DFT results

We ran r2SCAN molecular dynamics on the recoil ejection of AlF2 from the surface of reconstructed OH-terminated amorphous Al2O3 surface with 1.8 HF/nm² added (outward momentum normal to the surface imparted to the entire AlF2 moiety, attached via 2 Al–O bonds with its Al lying 1.68 Å beneath the topmost atom, 1.11 nm² simulation cell, 0 K) (remark: not checked against measurements; may be off, as the trajectory didn't conserve energy well; a learned potential made the glass) and found that its outward kinetic energy left to the Al2F2O(OH)2 once it has escaped (estimated after a recoil of 18.77 eV) is 0.03 eV.